compound	symmetry	case	method	remark	result
bare RuAl(110)	-	Cl atom (bonded to S, and to Ru of the surface) of intact adsorbed SOCl2, coverage 1.00 per nm²	RPBE ΔSCF on r2SCAN+rVV10 geometries	its lab check passed, but had no case like this; partly dissociated, with a bond stretched by over 18%; at best metastable, as a reacted form is lower	core-level Cl 2p3/2 binding energy (from the Fermi level, calibrated to one measured line) 198.07 eV
peracetic acid-mediated oxidation of the Ge–H bond of Ge(SiH₃)F₂-H (a molecular model of SiGe) in water	-	1 M etchant, +3 explicit H2O, multi-step oxidation	ωB97M-V/SMD//B3LYP-D4	this method missed its lab check; probably too high, as this functional overestimates saddles with a long O-O bond; ωB97M-V's barriers for Ge and SiGe are far above those from measured etch rates	gas-phase electronic part of the Gibbs energy barrier at 25 °C 119.8 kJ/mol; continuum solvation part of the Gibbs energy barrier at 25 °C -40.8 kJ/mol; zero-point part of the Gibbs energy barrier at 25 °C -1.3 kJ/mol; thermal enthalpy part of the Gibbs energy barrier at 25 °C 0.5 kJ/mol; entropic (-TΔS) part of the Gibbs energy barrier at 25 °C 53.2 kJ/mol
alpha-quartz O₂Si	-	carbon–tin complex (CO–SnSi), charge +1, spin 1/2, about C1 symmetry, nucleus: Si with 4 O at 1.60 to 1.68 Å, 2.87 Å from the atom with the most spin	PBEsol on HSE06 geometries	this charge is never the stable one	net spin on the atom (in its Voronoi cell) 0.013 electrons
Rh(C2H4)Cp adsorbed on Rh(111)	-	-	rev-vdW-DF2	-	net Bader charge on the adsorbate -0.22 e; work function change on adsorption (one adsorbate per 1.01 nm²) -1.24 eV; highest harmonic wavenumber of the adsorbate 3093 cm-1
bond scission in CHCHC* to give CHC* and CH* on the CoSi(100) slab terminated by Co and Si and precovered with silicon at 16.2 atoms/nm²	-	1.17 nm² of surface per periodic cell	r2SCAN+rVV10//rev-vdW-DF2	the same calculation in rev-vdW-DF2 missed its lab check on clean surfaces' barriers; the surface itself rearranges; the layer rearranges into a lower form than its reference; the layer is metastable; only an estimate, as no saddle converged; the slab's lower magnetic state isn't used	activation barrier from the adsorbed reactant 1.56 eV; reverse activation barrier from the separately adsorbed products 2.43 eV; energy of the transition state less that on the clean surface, both relative to the gas -1.13 eV
gas-phase dissociative ionization e⁻ + SiMe2(NHtBu) → SiMe2⁺ + NHtBu + 2 e⁻	-	-	ωB97M-V//ωB97X-D3(BJ)	not checked against measurements	thermochemical threshold energy at 0 K 10.80 eV
solution-phase reaction HF + [SnF(OH)₅]²⁻ → H₂O + [SnF₂(OH)₄]²⁻ (solvent: water)	-	-	PBE0-D3(BJ)/SMD//B3LYP-D4 with no outer waters	not checked against measurements, and ωB97M-V/SMD's mean absolute error on binding constants is 8.1 log units	log10 of the equilibrium constant at 25 °C 10.5
pristine (100) surface of TiN	-	reaction HfCl4 → HfCl3* + Cl* at a full inhibitor layer of bis(dimethylamino)dimethylsilane (bound by SiMe2(NMe2)2 → SiC4H12N* + C2H6N*; 1.1 per nm²), cell footprint 1.78 nm², gas pressure set to 10 Pa	transition-state theory on r2SCAN+rVV10	not checked against measurements; its electronic state is in doubt; with estimated vibrations	Arrhenius activation energy of the reaction from the adsorbed state (250 °C) 0.71 eV; log10 of the prefactor of the reaction from the adsorbed state in s⁻¹ (250 °C) 13.1; log10 of the rate constant of the reaction from the adsorbed state in s⁻¹ (250 °C) 6.3; log10 of the forward rate per site in s⁻¹, ignoring the reverse reaction (250 °C) 4.1
hydrogenated a-SiC containing 42 atom % H (Si₄₀C₄₄H₆₀ supercell)	-	reaction Si-Si + H2 → Si-H + H-Si of one molecule with one Si-Si bond, at one representative 2.41 Å bond, attacked Si coordinated to 3 C and 1 Si, leaving Si coordinated to 3 C and 1 Si at 100°, 104° and 118° to that bond	r2SCAN+rVV10	the glass is a bond-switching model	calculated gap of the cell at Γ (before the molecule comes) 3.16 eV; calculated gap of the cell at Γ (in the product) 3.19 eV
atomic H adsorbed on fluorinated α-Al2O3(0001), with 15.3 bridging F per nm²	-	surface coverage 0.73 /nm²	r2SCAN+rVV10	-	shortest nonbonded distance from adsorbate H to surface F 2.90 Å
bixbyite In₂O₃	Ia3̄	indium–oxygen divacancy (VIn–VO), charge 0, spin 1/2, on the In site with 6 O at a mean 2.19 Å, about C1 symmetry, nucleus: O with 3 In at 2.17 to 2.28 Å, with the most spin	HSE06 hybrid DFT	this charge is never the stable one	principal ¹⁷O hyperfine value (smallest in size) 79.6 MHz; principal ¹⁷O hyperfine value (middle in size) 80.0 MHz; principal ¹⁷O hyperfine value (largest in size) -315 MHz; core-polarization part of the isotropic ¹⁷O hyperfine coupling 114 MHz
AlNi	Pm3̄m	randomly distributed C interstitials, 11.8 per 100 lattice sites, initial site selected by a machine-learning potential	DFT (PBEsol)	the interstitials may not be on their most stable site; many interstitials left their starting site; many defects may have changed form on relaxing; a cell changed shape, which a film might not allow	shortest distance from C to the nearest C 2.89 Å; shortest distance from C to the nearest Al 1.94 Å; shortest distance from C to the nearest Ni 1.81 Å; shortest distance from Al to the nearest Al 2.60 Å; shortest distance from Al to the nearest Ni 2.26 Å; shortest distance from Ni to the nearest Ni 2.40 Å
AlH(CH₃)₂* + RhF₆* → AlH(CH₃)₂F* + RhF₅* on RhAl(110) (Al/Rh termination)	-	-	r2SCAN+rVV10//rev-vdW-DF2	this method puts whole depositions too far uphill; a bond is so stretched that an adsorbate may be little more than its pieces; a pose with a barely broken bond is lower	reaction energy (each species adsorbed separately) -4.00 eV
gas-phase dissociative electron attachment e⁻ + GaCl(NMe2)2 → GaCl(NMe2)⁻ + NMe2	-	-	B2GP-PLYP-D3(BJ)//ωB97X-D3(BJ)	not checked against measurements	thermochemical threshold energy at 0 K 0.86 eV
dissociation of adsorbed HCN into adsorbed CN and an adsorbed H atom on Si-terminated IrSi(011) (axes b < a < c)	-	-	r2SCAN+rVV10//rev-vdW-DF2	not checked against measurements	reaction energy (each species adsorbed separately) 0.12 eV
Mg in place of one Si atom 5.1 Å below the Si-terminated PtSi(011) surface	-	axes b < a < c	rev-vdW-DF2	-	height of Mg above the clean surface's top atoms -5.12 Å; displacement of Mg from the lattice site 0.14 Å; distance from Mg to the nearest Pt 2.55 Å; distance from Mg to the nearest Si 2.88 Å; Bader charge of Mg 1.51 e; largest displacement of a host atom 0.21 Å
amorphous phase of In-Ga-Zn-O with 1:2:1 cation stoichiometry	-	O atom (neighbours Ga at 1.82 Å (which has 4 O), Ga at 2.02 Å (4 O), In at 2.12 Å (5 O); 2.57 Å from the defect) at interstitial H (charge -1; as H on metal; nearest metals Ga at 1.6 Å, Ga at 2.4 Å, Ga at 2.7 Å, Ga at 2.8 Å and Zn at 3.4 Å)	LAK ΔSCF on r2SCAN geometries	not checked against measurements; a learned potential made the glass; usually not the lowest form at this charge; without the cell's charged background, about 0.2 eV higher per unit of positive charge	core-level O 1s binding-energy shift (relative to its element's mean in the defect-free film) -0.14 eV
AlH(N(CH3)2)2 adsorbed on Al/Sc-terminated Al3Sc(111)	-	-	optB88-vdW//rev-vdW-DF2	the same calculation in rev-vdW-DF2 missed its lab check on binding energies	harmonic free energy of adsorption at 10 Pa (200 °C) -0.75 eV; harmonic free energy of adsorption at 10 Pa (300 °C) -0.47 eV; harmonic free energy of adsorption at 10 Pa (400 °C) -0.18 eV
Cu	Fm3̄m	substitutional Al-Mn pair (both on Cu sites), supercell of 108 sites, pair distance 4.40 Å, ideal sites 4.37 Å apart, 2 shared host neighbours	r2SCAN meta-GGA	-	change in the relaxation volume on pairing -0.2 Å³; largest displacement of a host atom 0.04 Å; Bader charge of Al 1.76 e; shortest Al-Cu distance 2.54 Å; displacement of Al off the lattice site 0.01 Å; Bader charge of Mn 0.72 e
clean W(110)	-	reaction Mo(cht)(CO)3 → C10H7MoO3* + H* (by C-H scission; Mo(cht)(CO)3 = tricarbonyl(cycloheptatriene)molybdenum) at a full inhibitor layer of bis(dimethylamino)dimethylsilane (bound by SiMe2(NMe2)2 → SiC4H12N* + C2H6N*; 1.3 per nm²), less one molecule per cell,, cell footprint 1.48 nm², gas pressure set to 10 Pa	transition-state theory on optB88-vdW//r2SCAN+rVV10	not checked against measurements; with estimated vibrations	Arrhenius activation energy of the reaction from the adsorbed state (250 °C) 0.71 eV; log10 of the rate constant of the reaction from the adsorbed state in s⁻¹ (250 °C) 6.3; log10 of the reverse rate constant in s⁻¹ (250 °C) 5.0; log10 of the reaction probability per collision (250 °C) 0.0
amorphous In-Zn oxide (In:Zn = 2:1)	-	O atom (bonded to 2 In and 1 Zn; to 3 In and 1 Zn without the defect; 1.82 Å from the defect) at an O vacancy holding one H (charge +1; as H on metal; the missing O was bonded to 3 In and 1 Zn; nearest metals Zn at 2.2 Å, In at 2.2 Å, In at 2.3 Å, In at 2.3 Å and Zn at 3.4 Å)	r2SCAN meta-GGA	such values missed their lab check; a learned potential made the glass	quadrupole coupling C_Q of ¹⁷O 4.47 MHz; field-gradient asymmetry η 0.53
cyclo[C(CH₂CH₃)CH₂CH₂CHCHCH]* + * → cyclo[C(CH₂CH₃)CH₂CHCHCHCH]* + H* over Mo(321)	-	-	rev-vdW-DF2	-	C-H distance in the transition state (breaking bond) 1.48 Å; magnitude of the transition state's imaginary frequency (rigid slab) 930 cm-1; net Bader charge on the adsorbate in the transition state -1.05 e; zero-point correction to the forward barrier -0.14 eV
gas-phase dissociative electron attachment e⁻ + dioxane → C4H7O2 (SMILES [CH]1COCCO1) + H⁻	-	parent molecule: 1,4-dioxane	ωB97M-V//ωB97X-D3(BJ)	not checked against measurements	thermochemical threshold energy at 0 K 3.32 eV
amorphous InGaZnO₄ cooled from the melt at 270 K/ps	-	Zn atom (bonded to 4 O; 3.77 Å from the defect) at an O vacancy (charge 0; the missing O was bonded to 2 In and 1 Ga; nearest metals Ga at 1.1 Å, In at 2.0 Å, In at 3.0 Å, Zn at 3.2 Å and In at 3.6 Å)	r2SCAN meta-GGA	such values missed their lab check; a learned potential made the glass; includes a lasting rearrangement of the glass	quadrupole coupling C_Q of ⁶⁷Zn -30.4 MHz; field-gradient asymmetry η 0.57
gas-phase dissociation RuMeF3 → RuF3 + CH3	-	-	B2GP-PLYP-D3(BJ)//ωB97X-D3(BJ)	not checked against measurements; a ground state's spin is unsure	bond dissociation energy at 0 K 2.05 eV
amorphous In-Ga-Zn oxide (In:Ga:Zn = 1:3:2)	-	Ga atom (bonded to 5 O; to 6 O without the defect; 2.22 Å from the defect) at an O vacancy holding one H (charge -1; as H on metal; the missing O was bonded to 2 Ga and 1 Zn; nearest metals Zn at 1.2 Å, Ga at 1.8 Å, Ga at 2.2 Å, Zn at 3.1 Å and Zn at 3.6 Å)	HSE06 on r2SCAN geometries	such values missed their lab check; a learned potential made the glass; metals trap two of the electrons, and in HSE06 such forms are almost never as stable as charge +1; includes a lasting rearrangement of the glass	quadrupole coupling C_Q of ⁷¹Ga -11.5 MHz
Si₂W	I4/mmm	free-standing (110) nanofilm (thickness 1.36 nm), 6 ML, T = 300 K, I ∥ [11̄1̄]	r2SCAN meta-GGA	not checked against measurements	ballistic conductance per width 7.12 G₀/nm; ballistic conductance per cross-sectional area 0.404 ×10¹⁵ S/m²; ratio to the bulk's ballistic conductance per area 2.65; ratio to the bulk's conductivity (at the same constant relaxation time) 1.18
reactant complex of the gas-phase reaction MoO2Br2 + Si(O)(OSiH3)2 → MoO2(OSiBr(OSiH3)2)Br	-	singlet; second reactant: a molecular model of a silanone, which is an Si=O; surface modeled: silica	PW6B95-D3(BJ)//ωB97X-D3(BJ)	not checked against measurements	enthalpy at 298 K relative to the separated reactants -62.3 kJ/mol
nitrogen substituting for oxygen in amorphous indium gallium zinc oxide (In:Ga:Zn = 4:2:3)	-	O site with Ga, Zn and In neighbors at 1.85, 1.87 and 2.14 Å in the pristine host, Fermi level at the CBM, relative to ½N₂ and ½O₂	HISS	a learned potential made the glass; not checked against measurements, and a related check on crystals missed; a single hole may be bound too weakly; one site in one model	formation energy (charge 0) 4.66 eV
Ag	Fm3̄m	free-standing (111) nanofilm (thickness 4.03 nm), 17 ML, T = 300 K, I ∥ [12̄1]	r2SCAN meta-GGA	not checked against measurements	ballistic conductance per width (Fermi level shifted by -0.2 eV) 42.9 G₀/nm; ballistic conductance per width (Fermi level shifted by -0.1 eV) 43.2 G₀/nm; ballistic conductance per width (Fermi level shifted by +0.1 eV) 43.8 G₀/nm; ballistic conductance per width (Fermi level shifted by +0.2 eV) 44.1 G₀/nm
Ge(111)-H surface	-	reaction Si3H8(g) + H* → SiH3* + Si2H6(g) (exchange with a surface group; the two bonds swap partners) at a surface Ge atom, cell cross-section 1.25 nm² parallel to the surface	RPBE//r2SCAN+rVV10	not checked against measurements	activation barrier (from the adsorbed state) 2.16 eV; transition-state energy (relative to the separated reactants) 2.42 eV; reverse barrier (from the adsorbed products) 2.43 eV; overall barrier (largest rise from any state to a later one, desorption included) 2.42 eV
the gas-phase reaction CoCp(CO) + SiH(OSiH3)3 → CoH(Si(OSiH3)3)Cp(CO)	-	second reactant: a molecular model of a hydride; surface modeled: silica	collision-limit rate theory on ωB97M-V//ωB97X-D3(BJ)	not checked against measurements; no saddle was found, and the real rate may be far lower; needs a change of spin, so may be far slower; the bond is only partly broken in the product	log10 of an upper bound on the reaction probability per collision (300 °C, singlet path, high-pressure limit) -0.5; log10 of an upper bound on the reaction probability per collision (400 °C, singlet path, high-pressure limit) -1.3